| Compound | System | Method | Remark | Result |
|---|---|---|---|---|
| amorphous Ga2O3 | O atom (bonded to 3 Ga; 3.72 Å from the defect) at an O vacancy (charge +2; the missing O was bonded to 3 Ga; nearest metals Ga at 1.9 Å, Ga at 1.9 Å, Ga at 2.0 Å, Ga at 3.1 Å and Ga at 3.2 Å) | HSE06 on r2SCAN geometries | such values missed their lab check; a learned potential made the glass | oxygen-17 quadrupolar coupling C_Q 4.31 MHz |
| amorphous In-Ga-Zn-O (In:Ga:Zn = 2:1:3) | O atom (bonded to 2 In and 2 Zn; to 1 In and 3 Zn without the defect; 2.90 Å from the defect) at interstitial H (charge -1; as H on metal; nearest metals Zn at 1.5 Å, Zn at 1.8 Å, Zn at 1.9 Å, Zn at 2.9 Å and Zn at 3.4 Å) | LAK on r2SCAN geometries | such values missed their lab check; a learned potential made the glass; usually not the lowest form at this charge; includes a lasting rearrangement of the glass | oxygen-17 quadrupolar coupling C_Q 2.09 MHz |
| amorphous In-Ga-Zn-O (In:Ga:Zn = 2:3:1) | O atom (neighbours Zn at 1.93 Å (which has 4 O), In at 2.10 Å (5 O), In at 2.16 Å (5 O); 2.26 Å from the defect) at an O vacancy holding one H (charge +1; as H on metal; the missing O was bonded to 2 In and 1 Ga; nearest metals Ga at 1.9 Å, In at 1.9 Å, In at 2.5 Å, Ga at 2.9 Å and Zn at 3.0 Å) | LAK on r2SCAN geometries | such values missed their lab check; a learned potential made the glass | oxygen-17 quadrupolar coupling C_Q 2.87 MHz; η_Q 0.69 |
| indium zinc oxide (amorphous, 1 In per 2 Zn) | O atom (bonded to 2 In and 2 Zn; 3.62 Å from the defect) at interstitial H (charge +1; as a hydroxyl; nearest metals Zn at 2.3 Å, Zn at 2.4 Å, Zn at 2.5 Å, In at 2.6 Å and Zn at 2.7 Å) | r2SCAN meta-GGA | such values missed their lab check; a learned potential made the glass; includes a lasting rearrangement of the glass | oxygen-17 quadrupolar coupling C_Q -3.28 MHz; η_Q 0.72 |
| amorphous In-Ga-Zn oxide (In:Ga:Zn = 1:3:6) | O atom (bonded to 3 Zn; 3.77 Å from the defect) at an O vacancy (charge 0; the missing O was bonded to 1 Ga and 3 Zn; nearest metals Ga at 1.6 Å, Zn at 1.6 Å, Zn at 2.1 Å, Zn at 2.4 Å and Ga at 3.4 Å) | r2SCAN meta-GGA | such values missed their lab check; a learned potential made the glass | oxygen-17 quadrupolar coupling C_Q 2.35 MHz; η_Q 0.42 |
| amorphous In-Ga-Zn-O (In:Ga:Zn = 3:2:1) | O atom (bonded to 4 In at 2.07 to 2.30 Å), defect-free, quenched sample 6 | HSE06 on r2SCAN geometries | such values missed their lab check; a learned potential made the glass | oxygen-17 quadrupolar coupling C_Q -1.72 MHz |
| amorphous In-Ga-Zn-O (In:Ga:Zn = 1:4:1) | O atom (bonded to 1 In, 2 Ga and 1 Zn; 2.98 Å from the defect) at an O vacancy holding two H (charge 0; as two H on metals; the missing O was bonded to 1 In, 1 Ga and 1 Zn; nearest metals Zn at 2.1 Å, Ga at 2.2 Å, In at 2.6 Å, Ga at 2.8 Å and Zn at 3.1 Å) | HSE06 on r2SCAN geometries | such values missed their lab check; a learned potential made the glass | oxygen-17 quadrupolar coupling C_Q 2.63 MHz |
| amorphous In-Ga-Zn-O (In:Ga:Zn = 2:1:2) | O atom (bonded to 1 Ga and 2 Zn; to 1 In, 1 Ga and 2 Zn without the defect; 2.99 Å from the defect) at an O vacancy holding one H (charge +1; as H on metal; the missing O was bonded to 3 In and 1 Zn; nearest metals In at 1.8 Å, Zn at 2.0 Å, In at 2.2 Å, Ga at 3.5 Å and Zn at 3.7 Å) | LAK on r2SCAN geometries | such values missed their lab check; a learned potential made the glass; includes a lasting rearrangement of the glass; the sign means little, as η is near 1 | oxygen-17 quadrupolar coupling C_Q -2.10 MHz |
| amorphous In-Ga-Zn-O (In:Ga:Zn = 5:1:6) | O atom (bonded to 1 In and 2 Zn; 2.44 Å from the defect) at interstitial H (charge +1; as a hydroxyl; nearest metals In at 2.6 Å, In at 2.6 Å, Zn at 2.7 Å, Zn at 2.7 Å and In at 3.0 Å) | r2SCAN meta-GGA | such values missed their lab check; a learned potential made the glass | oxygen-17 quadrupolar coupling C_Q -2.49 MHz; η_Q 0.77 |
| amorphous In-Zn oxide (In:Zn = 2:1) | O atom (bonded to 4 In; 2.93 Å from the defect) at an O vacancy (charge 0; the missing O was bonded to 3 In and 1 Zn; nearest metals In at 2.0 Å, In at 2.1 Å, In at 2.5 Å, Zn at 2.8 Å and In at 3.0 Å) | r2SCAN meta-GGA | such values missed their lab check; a learned potential made the glass; it may ionize in a larger cell | oxygen-17 quadrupolar coupling C_Q 1.55 MHz; η_Q 0.85 |
| gallium zinc oxide (amorphous, 1 Ga per 1 Zn) | O atom (bonded to 3 Ga and 1 Zn; 2.87 Å from the defect) at an O vacancy (charge 0; the missing O was bonded to 1 Ga and 2 Zn; nearest metals Ga at 1.5 Å, Zn at 1.6 Å, Zn at 1.7 Å, Zn at 3.5 Å and Zn at 3.6 Å) | LAK on r2SCAN geometries | such values missed their lab check; a learned potential made the glass | oxygen-17 quadrupolar coupling C_Q -3.69 MHz |
| amorphous In-Ga-Zn oxide (In:Ga:Zn = 1:1:4) | O atom (bonded to 2 In and 2 Zn; 3.14 Å from the defect) at an O vacancy (charge 0; the missing O was bonded to 1 In and 3 Zn; nearest metals Zn at 1.5 Å, Zn at 1.6 Å, Zn at 1.6 Å, In at 2.4 Å and Zn at 3.6 Å) | LAK on r2SCAN geometries | such values missed their lab check; a learned potential made the glass | oxygen-17 quadrupolar coupling C_Q -1.29 MHz |
| indium zinc oxide (amorphous, 1 In per 3 Zn) | O atom (bonded to 2 In and 2 Zn; 2.71 Å from the defect) at an O vacancy with one H 3.5 Å away (charge -1; as H on metal; the missing O was bonded to 1 In and 3 Zn; the metals nearest to the vacant site are Zn at 1.5 Å, Zn at 2.0 Å, Zn at 2.1 Å, In at 2.1 Å and In at 3.5 Å) | LAK on r2SCAN geometries | such values missed their lab check; a learned potential made the glass; it may ionize in a larger cell; metals trap two of the electrons, and in HSE06 such forms are almost never as stable as charge +1 | oxygen-17 quadrupolar coupling C_Q -1.47 MHz |
| indium gallium oxide (amorphous, 1 In per 5 Ga) | O atom (bonded to 2 In and 1 Ga; 2.88 Å from the defect) at an O vacancy with one H 2.8 Å away (charge -1; as H on metal; the missing O was bonded to 3 Ga; the metals nearest to the vacant site are Ga at 1.5 Å, Ga at 1.7 Å, Ga at 2.2 Å, Ga at 3.2 Å and Ga at 3.3 Å) | r2SCAN meta-GGA | such values missed their lab check; a learned potential made the glass; metals trap two of the electrons, and in HSE06 such forms are almost never as stable as charge +1 | oxygen-17 quadrupolar coupling C_Q 6.21 MHz; η_Q 0.25 |
| amorphous In-Ga-Zn-O (In:Ga:Zn = 1:3:2) | O atom (bonded to 1 Ga and 3 Zn; 3.02 Å from the defect) at an O vacancy holding one H (charge -1; as H on metal; the missing O was bonded to 2 Ga and 2 Zn; nearest metals Ga at 1.8 Å, Zn at 2.2 Å, Ga at 2.4 Å, Zn at 3.3 Å and Ga at 3.6 Å) | r2SCAN meta-GGA | such values missed their lab check; a learned potential made the glass; metals trap two of the electrons, and in HSE06 such forms are almost never as stable as charge +1 | oxygen-17 quadrupolar coupling C_Q 2.48 MHz; η_Q 0.74 |
| indium zinc oxide (amorphous, 1 In per 5 Zn) | O atom (bonded to 1 In and 3 Zn at 1.88 to 2.22 Å), defect-free, quenched sample 6 | HSE06 on r2SCAN geometries | such values missed their lab check; a learned potential made the glass; the sign means little, as η is near 1 | oxygen-17 quadrupolar coupling C_Q 1.30 MHz |
| gallium zinc oxide (amorphous, 1 Ga per 2 Zn) | O atom (bonded to 3 Zn; 2.81 Å from the defect) at an O vacancy with one H 3.9 Å away (charge -1; as H on metal; the missing O was bonded to 1 Ga and 3 Zn; the metals nearest to the vacant site are Zn at 1.5 Å, Zn at 1.6 Å, Zn at 1.8 Å, Zn at 2.0 Å and Zn at 3.3 Å) | r2SCAN meta-GGA | such values missed their lab check; a learned potential made the glass; metals trap two of the electrons, and in HSE06 such forms are almost never as stable as charge +1 | oxygen-17 quadrupolar coupling C_Q 4.29 MHz; η_Q 0.62 |
| amorphous In-Ga oxide (In:Ga = 2:1) | O atom (bonded to 2 In and 1 Ga; 3.21 Å from the defect) at an O vacancy holding one H (charge -1; as H on metal; the missing O was bonded to 1 In and 2 Ga; nearest metals Ga at 1.7 Å, Ga at 1.9 Å, In at 1.9 Å, In at 3.2 Å and In at 3.3 Å) | HSE06 on r2SCAN geometries | such values missed their lab check; a learned potential made the glass; it may ionize in a larger cell; metals trap two of the electrons, and in HSE06 such forms are almost never as stable as charge +1 | oxygen-17 quadrupolar coupling C_Q 5.21 MHz |
| amorphous In-Ga-Zn oxide (In:Ga:Zn = 4:2:3) | O atom (bonded to 2 In and 2 Zn; 3.22 Å from the defect) at interstitial H (charge +1; as a hydroxyl; nearest metals In at 2.6 Å, In at 2.7 Å, In at 2.8 Å, In at 2.9 Å and Ga at 3.1 Å) | LAK on r2SCAN geometries | such values missed their lab check; a learned potential made the glass | oxygen-17 quadrupolar coupling C_Q 1.49 MHz |
| gallium zinc oxide (amorphous, 2 Ga per 1 Zn) | O atom (bonded to 2 Ga and 1 Zn at 1.79 to 1.94 Å), defect-free, quenched sample 8 | HSE06 on r2SCAN geometries | such values missed their lab check; a learned potential made the glass | oxygen-17 quadrupolar coupling C_Q 5.29 MHz |
| indium gallium oxide (amorphous, 3 In per 1 Ga) | O atom (bonded to 3 In and 1 Ga; 2.64 Å from the defect) at interstitial H (charge -1; as H on metal; nearest metals Ga at 1.6 Å, Ga at 2.9 Å, In at 2.9 Å, In at 3.0 Å and Ga at 3.2 Å) | HSE06 on r2SCAN geometries | such values missed their lab check; a learned potential made the glass; usually not the lowest form at this charge | oxygen-17 quadrupolar coupling C_Q 1.63 MHz |
| gallium zinc oxide (amorphous, 1 Ga per 5 Zn) | O atom (bonded to 4 Zn; 3.32 Å from the defect) at an O vacancy (charge +2; the missing O was bonded to 1 Ga and 2 Zn; nearest metals Ga at 2.4 Å, Zn at 2.7 Å, Zn at 2.7 Å, Zn at 2.7 Å and Zn at 2.8 Å) | HSE06 on r2SCAN geometries | such values missed their lab check; a learned potential made the glass; the sign means little, as η is near 1 | oxygen-17 quadrupolar coupling C_Q 1.53 MHz |
| low-density amorphous InGaZnO₄ (5.24 g/cm³) | O atom (bonded to 1 In and 3 Zn; to 2 In and 2 Zn without the defect; 3.70 Å from the defect) at interstitial H (charge +1; as a hydroxyl; nearest metals Ga at 2.4 Å, Ga at 2.6 Å, In at 2.8 Å, In at 3.1 Å and Zn at 3.3 Å) | r2SCAN meta-GGA | such values missed their lab check; a learned potential made the glass; includes a lasting rearrangement of the glass | oxygen-17 quadrupolar coupling C_Q -2.83 MHz; η_Q 0.39 |
| amorphous form of In₂O₃ | O atom (bonded to 3 In at 2.10 to 2.17 Å), defect-free, quenched sample 7 | r2SCAN meta-GGA | such values missed their lab check; a learned potential made the glass | oxygen-17 quadrupolar coupling C_Q 1.90 MHz; η_Q 0.33 |
| amorphous In-Ga oxide (In:Ga = 1:1) | O atom (bonded to 3 In; 2.95 Å from the defect) at an O vacancy holding two H (charge +2; as one H on metal and a hydroxyl; the missing O was bonded to 2 In and 2 Ga; nearest metals Ga at 2.0 Å, In at 2.3 Å, Ga at 2.3 Å, In at 3.0 Å and In at 3.3 Å) | HSE06 on r2SCAN geometries | such values missed their lab check; a learned potential made the glass | oxygen-17 quadrupolar coupling C_Q 4.27 MHz |
| amorphous In-Zn oxide (In:Zn = 1:1) | O atom (bonded to 4 In at 2.14 to 2.39 Å), defect-free, quenched sample 7 | r2SCAN meta-GGA | such values missed their lab check; a learned potential made the glass | oxygen-17 quadrupolar coupling C_Q 2.26 MHz; η_Q 0.13 |
| indium gallium oxide (amorphous, 1 In per 2 Ga) | O atom (bonded to 1 In and 2 Ga; 3.87 Å from the defect) at an O vacancy holding one H (charge +1; as H on metal; the missing O was bonded to 3 Ga; nearest metals Ga at 1.7 Å, Ga at 1.9 Å, Ga at 2.2 Å, In at 3.2 Å and Ga at 3.7 Å) | r2SCAN meta-GGA | such values missed their lab check; a learned potential made the glass; includes a lasting rearrangement of the glass | oxygen-17 quadrupolar coupling C_Q 5.30 MHz; η_Q 0.12 |
| amorphous Ga-Zn oxide (Ga:Zn = 5:1) | O atom (bonded to 3 Ga at 1.84 to 1.87 Å), defect-free, quenched sample 6 | r2SCAN meta-GGA | such values missed their lab check; a learned potential made the glass | oxygen-17 quadrupolar coupling C_Q 5.32 MHz; η_Q 0.16 |
| amorphous In-Ga-Zn-O (In:Ga:Zn = 4:1:1) | O atom (bonded to 2 In and 1 Ga at 1.85 to 2.17 Å), defect-free, quenched sample 7 | HSE06 on r2SCAN geometries | such values missed their lab check; a learned potential made the glass | oxygen-17 quadrupolar coupling C_Q 5.48 MHz |
| amorphous In-Ga-Zn-O (In:Ga:Zn = 1:2:1) | O atom (bonded to 3 Ga; 3.80 Å from the defect) at interstitial H (charge -1; as a hydroxyl; nearest metals Ga at 2.2 Å, Zn at 2.4 Å, Zn at 2.5 Å, Ga at 2.5 Å and Zn at 2.6 Å) | r2SCAN meta-GGA | such values missed their lab check; a learned potential made the glass; metals trap two of the electrons, and in HSE06 such forms are almost never as stable as charge +1; includes a lasting rearrangement of the glass | oxygen-17 quadrupolar coupling C_Q 6.02 MHz; η_Q 0.13 |
| amorphous In-Ga-Zn-O (In:Ga:Zn = 3:1:2) | O atom (bonded to 1 In, 1 Ga and 1 Zn; 3.23 Å from the defect) at an O vacancy (charge 0; the missing O was bonded to 1 In and 2 Zn; nearest metals Zn at 1.7 Å, Zn at 1.8 Å, In at 1.8 Å, In at 3.2 Å and Ga at 3.5 Å) | LAK on r2SCAN geometries | such values missed their lab check; a learned potential made the glass; the sign means little, as η is near 1 | oxygen-17 quadrupolar coupling C_Q 5.06 MHz |